Formula & Space group & Theory & E_form [eV per atom] \\
\hline
orthorhombic Pt3Ga2As & Cmcm, No. 63 & r²SCAN & -0.58 \\
monoclinic Ag2Br6Cl & C2/c, No. 15 & r2SCAN+rVV10 & -0.20 \\
tetragonal ordered Au2Ga0.5Al0.5 & P4/mmm, No. 123 & r²SCAN & -0.18 \\
monoclinic MgSnSiO5 & C2/c, No. 15 & r²SCAN & -2.53 \\
rhombohedral NiTcF6 & R-3, No. 148 & r2SCAN+U & -2.43 \\
orthorhombic Pd3BiP & Imma, No. 74 & r²SCAN & -0.34 \\
tetragonal Sr2BeSi2O7 & P-421m, No. 113 & r²SCAN & -3.22 \\
tetragonal MoRh8 & I4/mmm, No. 139 & r²SCAN & -0.14 \\
monoclinic CoRh2 & Cm, No. 8 & r²SCAN & 0.02 \\
rhombohedral NbVC2 & R-3m, No. 166 & r²SCAN & -0.54 \\
trigonal Sc3PtZn2 & P-3m1, No. 164 & r²SCAN & -0.74 \\
orthorhombic MgAg3Sn2 & Cmcm, No. 63 & r²SCAN & 0.03 \\